DFT results

r²SCAN run on tetragonal Ag3 Ba2 Ga4 Mg1 [P-4m2, #115] finished: volume per atom = 24.0 Å³ per atom
r²SCAN run on hexagonal Hf1 Ni1 Zn1 [P-62m, #189] finished: volume per atom = 15.0 Å³ per atom
r²SCAN run on orthorhombic Al1 Ga1 Ge2 Sr3 [Imm2, #44] finished: volume per atom = 27.9 Å³ per atom
r²SCAN run on YMn4Ga8 [I4/mmm] finished: volume per atom = 15.9 Å³ per atom
r²SCAN run on cubic Rh4 Sb4 Sr3 [I-43m, #217] finished: volume per atom = 24.3 Å³ per atom
r²SCAN run on monoclinic Ga2 Mg2 Pd1 [C2/m, #12] finished: volume per atom = 18.3 Å³ per atom
r²SCAN run on PtAu2Sn2Bi2 [C2/m] finished: volume per atom = 24.4 Å³ per atom
r²SCAN run on monoclinic ordered Ta0.5Nb0.5W2 [C2/m, #12] finished: volume per atom = 16.5 Å³ per atom
r2SCAN+rVV10 run on double perovskite Cs2LiGdCl6 finished: volume per atom = 28.4 Å³ per atom
r2SCAN+rVV10 run on rhombohedral aluminum monotelluride [R-3m, #166] finished: volume per atom = 31.4 Å³ per atom
r²SCAN run on monoclinic As1 Cu2 Hf4 P1 [Pm, #6] finished: volume per atom = 16.9 Å³ per atom
r²SCAN run on monoclinic Hf2 Li2 S6 U1 [C2/m, #12] finished: volume per atom = 20.4 Å³ per atom
r²SCAN run on orthorhombic Al4 Ir1 Ni1 Sc2 [Amm2, #38] finished: volume per atom = 16.5 Å³ per atom
r2SCAN+rVV10 run on KGeAsTe3 [P21/m] finished: volume per atom = 32.1 Å³ per atom
r²SCAN run on SrCa3Ag4 [Pmm2] finished: volume per atom = 28.0 Å³ per atom
r²SCAN run on monoclinic Cr5 Pb1 S8 [C2/m, #12] finished: volume per atom = 18.8 Å³ per atom
r²SCAN run on cubic H3 Na1 Ra1 [Pm-3m, #221] finished: volume per atom = 16.3 Å³ per atom
r²SCAN run on cubic Ge1 Mn1 Mo1 Rh1 [F-43m, #216] finished: volume per atom = 14.0 Å³ per atom
r²SCAN run on monoclinic Bi1 Ru1 Y4 [C2/c, #15] finished: volume per atom = 28.7 Å³ per atom
r2SCAN+rVV10 run on monoclinic Ce2 Cs2 Pu1 Se6 [C2/m, #12] finished: volume per atom = 36.5 Å³ per atom
r²SCAN run on tetragonal Al8 Mn4 Nd1 [I4/mmm, #139] finished: volume per atom = 15.9 Å³ per atom
r²SCAN run on orthorhombic Ca2 In1 Rh2 [Immm, #71] finished: volume per atom = 21.9 Å³ per atom
r2SCAN+U run on monoclinic Ca1 Ge2 O6 V1 [C2/c, #15] finished: volume per atom = 12.2 Å³ per atom
r2SCAN+rVV10 run on monoclinic Ba2 Rb2 S6 U1 [C2/m, #12] finished: volume per atom = 33.8 Å³ per atom
r²SCAN run on monoclinic Ba3 Ga2 Ge2 [C2/m, #12] finished: volume per atom = 31.5 Å³ per atom
r2SCAN+rVV10 run on orthorhombic Ba1 S3 Sr1 Zn1 [Pnma, #62] finished: volume per atom = 24.8 Å³ per atom
r2SCAN+rVV10 run on orthorhombic Cs1 Li1 Pu2 Se4 [Cmcm, #63] finished: volume per atom = 29.0 Å³ per atom
r²SCAN run on monoclinic Al3 Pd1 [P21/m, #11] finished: volume per atom = 15.6 Å³ per atom
r²SCAN run on Ba2Mg6In3 [P-62m] finished: volume per atom = 30.5 Å³ per atom
r2SCAN+rVV10 run on orthorhombic Cl4 Rb1 Sc1 [Pbcn, #60] finished: volume per atom = 32.4 Å³ per atom
r²SCAN run on Ni7In3 [C2/m] finished: volume per atom = 13.1 Å³ per atom
r²SCAN run on tetragonal Cr2 Pt9 V1 [P4/mmm, #123] finished: volume per atom = 14.8 Å³ per atom